{"compound": "polar orthorhombic (Pca21) HfO2 with Fe on 18.8% of the cation sites and compensating vacancies on 4.69% of the O sites", "system": "0 GPa, Hf26Fe6O61 quasirandom supercell, single configuration", "method": "r2SCAN+rVV10", "average QTAIM atomic charge of Fe [e]": 1.86, "average QTAIM atomic charge of Hf [e]": 2.72, "average QTAIM atomic charge of O [e]": -1.34}
{"compound": "iron-doped HfO2, monoclinic P21/c polymorph, 6.25% cation-site substitution, 1.56% of O sites vacant as compensation", "system": "0 GPa, Hf30Fe2O63 quasirandom supercell, single configuration", "method": "r2SCAN+rVV10", "average QTAIM atomic charge of Fe [e]": 1.86, "average QTAIM atomic charge of Hf [e]": 2.72, "average QTAIM atomic charge of O [e]": -1.35}
{"compound": "polar orthorhombic (Pca21) Hf0.5Zr0.5O2 with Fe on 18.8% of the cation sites and compensating vacancies on 4.69% of the O sites", "system": "stress-free, one quasi-random Hf13Zr13Fe6O61 cell", "method": "r2SCAN+rVV10", "average QTAIM atomic charge of Fe [e]": 1.84, "average QTAIM atomic charge of Hf [e]": 2.72, "average QTAIM atomic charge of Zr [e]": 2.68, "average QTAIM atomic charge of O [e]": -1.33}